DFT results

r2SCAN+D3(BJ) predicts that NaBaBO3 [C2/m, monoclinic] (remark: without LO-TO splitting) has a highest zone-center phonon of 1237 cm⁻¹.
LDA gives chalcopyrite ZnSiN2 (P = 10 GPa) a volume of 9.5 Å³ per atom.